Computed values

NaPaBrCl₄ [C2/m] was studied in r2SCAN+rVV10, where its electron effective mass mn* (density of states) equals 18 mₑ, its conduction band effective density of states Nc at 300 K equals 1.9e+21 cm⁻³, its separation between the lowest conduction band and the next one of the same spin equals 0.12 eV, its DOS effective mass m*_DOS (holes) equals 28 mₑ, its effective DOS Nv (T = 300 K) equals 3.7e+21 cm⁻³ and its VB1–VB2 splitting in the spin channel of the VBM equals 2.65 eV. ordered RbI₀.₅Cl₀.₅ [R-3m] was studied in r2SCAN+rVV10, where its electron effective mass mn* (density of states) equals 0.39 mₑ, its conduction band effective density of states Nc at 300 K equals 6.1e+18 cm⁻³, its gap to the next-higher conduction band equals 1.89 eV, its hole effective mass mp* equals 3.4 mₑ, its DOS effective mass m*_DOS (holes) equals 6.2 mₑ and its effective DOS Nv (T = 300 K) equals 3.9e+20 cm⁻³. C₄H₁₄F₆N₈S₂Si [P-1] was studied in r2SCAN+rVV10, where its electron effective mass mn* (density of states) equals 5.4 mₑ, its conduction band effective density of states Nc at 300 K equals 3.2e+20 cm⁻³, its gap to the next-higher conduction band equals 0.11 eV, its hole effective mass mp* equals 25 mₑ, its DOS effective mass m*_DOS (holes) equals 16 mₑ and its effective DOS Nv (T = 300 K) equals 1.7e+21 cm⁻³. Within r2SCAN+U, MnAl₂O₄ spinel [Fd-3m] is found to have an electron effective mass mn* (density of states) of 0.39 mₑ, a conduction band effective density of states Nc at 300 K of 6e+18 cm⁻³, a separation between the lowest conduction band and the next one of the same spin of 1.49 eV, a hole effective mass mp* of 4.1 mₑ, a DOS effective mass m*_DOS (holes) of 14 mₑ and an effective DOS Nv (T = 300 K) of 1.3e+21 cm⁻³. Within r2SCAN+rVV10, BaCd2S3 [Cmc21] is found to have an electron effective mass mn* (density of states) of 0.28 mₑ, a conduction band effective density of states Nc at 300 K of 3.7e+18 cm⁻³, a gap to the next-higher conduction band of 0.89 eV, a hole effective mass mp* of 1.1 mₑ, a DOS effective mass m*_DOS (holes) of 1.3 mₑ and an effective DOS Nv (T = 300 K) of 3.7e+19 cm⁻³. Within r2SCAN, ordered KIn₀.₅Ga₀.₅O₂ [I-4] is found to have an electron effective mass mn* (density of states) of 0.40 mₑ, a conduction band effective density of states Nc at 300 K of 6.3e+18 cm⁻³, a gap to the next-higher conduction band of 4.06 eV, a hole effective mass mp* of 2.6 mₑ, a DOS effective mass m*_DOS (holes) of 2.6 mₑ and an effective DOS Nv (T = 300 K) of 1.1e+20 cm⁻³. KSr₂YBr₈ [P2/m] was studied in r2SCAN+rVV10, where its electron effective mass mn* (density of states) equals 12 mₑ, its conduction band effective density of states Nc at 300 K equals 1e+21 cm⁻³, its gap to the next-higher conduction band equals 0.00 eV, its hole effective mass mp* equals 15 mₑ, its DOS effective mass m*_DOS (holes) equals 11 mₑ and its effective DOS Nv (T = 300 K) equals 9.6e+20 cm⁻³. RbLiMgSe₂ [C2/m] was studied in r2SCAN+rVV10, where its electron effective mass mn* (density of states) equals 0.28 mₑ, its conduction band effective density of states Nc at 300 K equals 3.8e+18 cm⁻³, its gap to the next-higher conduction band equals 1.27 eV, its hole effective mass mp* equals 1.9 mₑ, its DOS effective mass m*_DOS (holes) equals 5.0 mₑ and its effective DOS Nv (T = 300 K) equals 2.8e+20 cm⁻³. Within r2SCAN, YAg5Cl8 [I-4] is found to have an electron effective mass mn* (density of states) of 0.34 mₑ, a conduction band effective density of states Nc at 300 K of 5e+18 cm⁻³, a gap to the next-higher conduction band of 1.23 eV, a hole effective mass mp* of 1.8 mₑ, a DOS effective mass m*_DOS (holes) of 4.0 mₑ and an effective DOS Nv (T = 300 K) of 2e+20 cm⁻³. C₈H₁₆N₆O₆S₂ [P-1] was studied in r2SCAN+rVV10, where its electron effective mass mn* (density of states) equals 7.5 mₑ, its conduction band effective density of states Nc at 300 K equals 5.2e+20 cm⁻³, its gap to the next-higher conduction band equals 0.54 eV, its hole effective mass mp* equals 13 mₑ, its DOS effective mass m*_DOS (holes) equals 11 mₑ and its effective DOS Nv (T = 300 K) equals 9.6e+20 cm⁻³. Within r2SCAN, Ba₂Ag₂CuMgF₁₄ [C2/c] is found to have an electron effective mass mn* (density of states) of 13 mₑ, a conduction band effective density of states Nc at 300 K of 1.2e+21 cm⁻³, a separation between the lowest conduction band and the next one of the same spin of 0.00 eV, a DOS effective mass m*_DOS (holes) of 15 mₑ, an effective DOS Nv (T = 300 K) of 1.4e+21 cm⁻³ and a VB1–VB2 splitting in the spin channel of the VBM of 0.00 eV. Within r2SCAN+rVV10, Rb₂TiVS₄ [Fddd] is found to have an electron effective mass mn* (density of states) of 2.3 mₑ, a conduction band effective density of states Nc at 300 K of 8.7e+19 cm⁻³, a separation between the lowest conduction band and the next one of the same spin of 0.00 eV, a separation between the spin-up and spin-down conduction band minima of 0.05 eV, a hole effective mass mp* of 2.3 mₑ and a DOS effective mass m*_DOS (holes) of 3.2 mₑ. Fe₆Ti₄O₁₅ [P-1] was studied in r2SCAN+U, where its electron effective mass mn* (density of states) equals 7.5 mₑ, its conduction band effective density of states Nc at 300 K equals 5.1e+20 cm⁻³, its separation between the lowest conduction band and the next one of the same spin equals 0.05 eV, its separation between the spin-up and spin-down conduction band minima equals 0.61 eV, its hole effective mass mp* equals 16 mₑ and its DOS effective mass m*_DOS (holes) equals 6.6 mₑ. Cs₂K₂TeO₅ [P4₂/mnm] was studied in r2SCAN, where its electron effective mass mn* (density of states) equals 0.50 mₑ, its conduction band effective density of states Nc at 300 K equals 8.9e+18 cm⁻³, its gap to the next-higher conduction band equals 0.57 eV, its hole effective mass mp* equals 49 mₑ, its DOS effective mass m*_DOS (holes) equals 20 mₑ and its effective DOS Nv (T = 300 K) equals 2.2e+21 cm⁻³. Within r2SCAN, PuTi2O6 [C2/m] is found to have an electron effective mass mn* (density of states) of 9.7 mₑ, a conduction band effective density of states Nc at 300 K of 7.6e+20 cm⁻³, a separation between the lowest conduction band and the next one of the same spin of 0.05 eV, a separation between the spin-up and spin-down conduction band minima of 0.84 eV, a hole effective mass mp* of 1.9 mₑ and a DOS effective mass m*_DOS (holes) of 2.2 mₑ. Ba₂MgBiAs [Cmc2₁] was studied in r2SCAN+rVV10, where its electron effective mass mn* (density of states) equals 0.21 mₑ, its conduction band effective density of states Nc at 300 K equals 2.3e+18 cm⁻³, its gap to the next-higher conduction band equals 0.47 eV, its hole effective mass mp* equals 0.44 mₑ, its DOS effective mass m*_DOS (holes) equals 0.63 mₑ and its effective DOS Nv (T = 300 K) equals 1.3e+19 cm⁻³. Within r2SCAN+rVV10, Te₂Br [Pnma] is found to have an electron effective mass mn* (density of states) of 0.74 mₑ, a conduction band effective density of states Nc at 300 K of 1.6e+19 cm⁻³, a gap to the next-higher conduction band of 0.00 eV, a hole effective mass mp* of 0.41 mₑ, a DOS effective mass m*_DOS (holes) of 1.4 mₑ and an effective DOS Nv (T = 300 K) of 4.3e+19 cm⁻³. Within r2SCAN, Li₄Y₃ScS₈ [R-3m] is found to have an electron effective mass mn* (density of states) of 0.65 mₑ, a conduction band effective density of states Nc at 300 K of 1.3e+19 cm⁻³, a gap to the next-higher conduction band of 0.07 eV, a hole effective mass mp* of 0.96 mₑ, a DOS effective mass m*_DOS (holes) of 2.8 mₑ and an effective DOS Nv (T = 300 K) of 1.2e+20 cm⁻³. Within r2SCAN+rVV10, Rb₆ZnCl₈ [R-3] is found to have an electron effective mass mn* (density of states) of 0.55 mₑ, a conduction band effective density of states Nc at 300 K of 1e+19 cm⁻³, a gap to the next-higher conduction band of 1.46 eV, a hole effective mass mp* of 23 mₑ, a DOS effective mass m*_DOS (holes) of 25 mₑ and an effective DOS Nv (T = 300 K) of 3.2e+21 cm⁻³. Within r2SCAN+rVV10, Na₃IrCl₇ [Cm] is found to have an electron effective mass mn* (density of states) of 3.4 mₑ, a conduction band effective density of states Nc at 300 K of 1.6e+20 cm⁻³, a separation between the lowest conduction band and the next one of the same spin of 2.38 eV, a separation between the spin-up and spin-down conduction band minima of 2.26 eV, a hole effective mass mp* of 3.7 mₑ and a DOS effective mass m*_DOS (holes) of 2.2 mₑ. Within r2SCAN, K3Tb2YO6 [C2/m] is found to have an electron effective mass mn* (density of states) of 1.5 mₑ, a conduction band effective density of states Nc at 300 K of 4.7e+19 cm⁻³, a gap to the next-higher conduction band of 0.73 eV, a hole effective mass mp* of 2.4 mₑ, a DOS effective mass m*_DOS (holes) of 4.6 mₑ and an effective DOS Nv (T = 300 K) of 2.4e+20 cm⁻³. Within r2SCAN+rVV10, RbLiUSe3 [Cmcm] is found to have an electron effective mass mn* (density of states) of 7.9 mₑ, a conduction band effective density of states Nc at 300 K of 5.6e+20 cm⁻³, a separation between the lowest conduction band and the next one of the same spin of 0.00 eV, a hole effective mass mp* of 7.7 mₑ, a DOS effective mass m*_DOS (holes) of 8.0 mₑ and an effective DOS Nv (T = 300 K) of 5.7e+20 cm⁻³. C₃₄H₂₀F₄O₂ [P-1] was studied in r2SCAN+rVV10, where its electron effective mass mn* (density of states) equals 5.3 mₑ, its conduction band effective density of states Nc at 300 K equals 3e+20 cm⁻³, its gap to the next-higher conduction band equals 0.18 eV, its hole effective mass mp* equals 2.2 mₑ, its DOS effective mass m*_DOS (holes) equals 5.2 mₑ and its effective DOS Nv (T = 300 K) equals 3e+20 cm⁻³. NiS₂ [R-3m] was studied in r2SCAN+rVV10, where its electron effective mass mn* (density of states) equals 1.7 mₑ, its conduction band effective density of states Nc at 300 K equals 5.7e+19 cm⁻³, its gap to the next-higher conduction band equals 1.00 eV, its hole effective mass mp* equals 0.60 mₑ, its DOS effective mass m*_DOS (holes) equals 2.9 mₑ and its effective DOS Nv (T = 300 K) equals 1.2e+20 cm⁻³.